First-principles data

Within transition-state theory on ωB97M-V//r2SCAN+rVV10, the reaction OH* + AcOH → OAc* + H2O (AcOH = acetic acid) on a-Al2O3 (7.2 OH/nm²) (1.11 nm² cell, gas at 10 Pa) (remark: r2SCAN+rVV10 missed its lab check on sticking probabilities; one patch of a glass that a learned potential made; the slab has a lower form; with estimated vibrations) is found to have a log10 of the rate constant of the reverse reaction in s⁻¹ at 250 °C of 12.3 and a decadic logarithm of the reaction probability per incident molecule at 250 °C of 0.0.
Within transition-state theory on rev-vdW-DF2//r2SCAN+rVV10, the reaction Ru(PhEt)(Et-chd) → Ru(PhEt)* + Et-chd* (Ru(PhEt)(Et-chd) = (1-ethyl-1,4-cyclohexadiene)(ethylbenzene)ruthenium) on clean Ru(0001) (1.01 nm² cell, gas at 10 Pa) (remark: this method missed its lab check on sticking probabilities; a higher saddle may lie on the way) is found to have a log10 of the rate constant of the reverse reaction in s⁻¹ at 250 °C of -9.7 and a decadic logarithm of the reaction probability per incident molecule at 250 °C of 0.0.
Within transition-state theory on ωB97M-V//r2SCAN+rVV10, the reaction [C5H7O2]* + HfCp2Me2 → Me* + [C5H7O2]Hf(C5H5)2Me* (HfCp2Me2 = bis(cyclopentadienyl)dimethylhafnium) at a full inhibitor layer of acetylacetone (enol) (bound by Hacac + OH* → C5H7O2* + H2O; 3.3 per nm²) on a-HfO2 (6.7 OH/nm²) (1.19 nm² cell, gas at 10 Pa) (remark: not checked against measurements; a higher saddle may lie on the way; a product has no bond to the surface, and might desorb; an unconfirmed saddle; one patch of a glass that a learned potential made; with estimated vibrations) is found to have a log10 of the rate constant of the reverse reaction in s⁻¹ at 250 °C of 0.4.
The reaction [C4H12NSi]* + Zr(NMe2)4 → NMe2* + [C4H12NSi]Zr(NMe2)3* (Zr(NMe2)4 = tetrakis(dimethylamido)zirconium) at a full inhibitor layer of bis(dimethylamino)dimethylsilane (bound by SiMe2(NMe2)2 → SiC4H12N* + C2H6N*; 1.1 per nm²) on clean (100)-oriented TiN surface (1.78 nm² cell, gas at 10 Pa) was studied in transition-state theory on r2SCAN+rVV10 (remark: not checked against measurements; a higher saddle may lie on the way; from a constrained structure, not a true saddle; other bonds change too; with estimated vibrations), where its log10 of the rate constant of the reverse reaction in s⁻¹ at 250 °C equals 0.9.
Within transition-state theory on rev-vdW-DF2//r2SCAN+rVV10, the reaction Hf(NMe2)4 → C8H23HfN4* + H* (by C-H scission; Hf(NMe2)4 = tetrakis(dimethylamido)hafnium) at a full inhibitor layer of chlorotrimethylsilane (bound by SiMe3Cl → SiC3H9* + Cl*; 2.0 per nm²) on clean W(110) (1.48 nm² cell, gas at 10 Pa) (remark: not checked against measurements; a product has no bond to the surface, and might desorb; the inhibitors move aside, over an unknown barrier; with estimated vibrations) is found to have a log10 of the rate constant of the reverse reaction in s⁻¹ at 250 °C of 10.1.
Within transition-state theory on HSE06-D3(BJ)//r2SCAN+rVV10, the reaction N-H* + BCl3 → N-BCl2* + HCl on amorphous Si3N4 with 4.3 NH2 and 4.3 NH per nm² (1.16 nm² cell, gas at 10 Pa) (remark: r2SCAN+rVV10 missed its lab check on sticking probabilities; its edge-sharing tetrahedra may be unusually reactive; one patch of a glass that a learned potential made; the adsorbed by-product has given its proton to another atom; the slab has a lower form) is found to have a log10 of the rate constant of the reverse reaction in s⁻¹ at 250 °C of 11.0.
The reaction [C2H3O2]* + Hf(NMe2)4 → NMe2* + [C2H3O2]Hf(NMe2)3* (Hf(NMe2)4 = tetrakis(dimethylamido)hafnium) at a full inhibitor layer of acetic acid (bound by AcOH + OH* → C2H3O2* + H2O; 5.6 per nm²) on Cu2O(100) surface bearing 5.6 bridging OH groups per nm², representing the native oxide of copper (1.43 nm² cell, gas at 10 Pa) was studied in transition-state theory on r2SCAN+rVV10 (remark: not checked against measurements; an unconfirmed saddle; in the adsorbed product the ligand only bridges to the surface; with estimated vibrations), where its log10 of the rate constant of the reverse reaction in s⁻¹ at 250 °C equals 4.1.
Within transition-state theory on optB88-vdW//r2SCAN+rVV10, the reaction MoCl5 → MoCl4* + Cl* at a full inhibitor layer of benzenethiol (bound by PhSH → C6H5* + S* + ½ H2; 2.0 per nm²), less one molecule per cell, on bare Mo(110) (1.54 nm² cell, gas at 10 Pa) (remark: not checked against measurements; from a constrained structure, not a true saddle; other bonds change too; with estimated vibrations) is found to have a log10 of the rate constant of the reverse reaction in s⁻¹ at 400 °C of 10.5.
Within transition-state theory on optB88-vdW//r2SCAN+rVV10, the reaction O-H* + MoCp2H2 → O-MoH(C5H5)2* + H2 (MoCp2H2 = bis(cyclopentadienyl)dihydridomolybdenum) on a-SiO2 (4.1 OH/nm²) (1.45 nm² cell, gas at 10 Pa) (remark: r2SCAN+rVV10 missed its lab check on sticking probabilities; a higher saddle may lie on the way; one patch of a glass that a learned potential made; the reference surface relaxed to a lower form; the slab has a lower form; the surface rearranged as it relaxed) is found to have a log10 of the rate constant of the reverse reaction in s⁻¹ at 250 °C of -0.2 and a decadic logarithm of the reaction probability per incident molecule at 250 °C of -3.2.
Within transition-state theory on optB88-vdW//r2SCAN+rVV10, the reaction C6H6N* + H2 → aniline + H* at a full inhibitor layer of aniline (bound by aniline → C6H6N* + ½ H2; 5.4 per nm²) on clean Cu(111) (1.48 nm² cell, gas at 10 Pa) (remark: r2SCAN+rVV10 missed its lab check on layers' densities and losses; a higher saddle may lie on the way) is found to have a log10 of the rate constant of the reverse reaction in s⁻¹ at 250 °C of 3.9 and a decadic logarithm of the reaction probability per incident molecule at 250 °C of -9.1.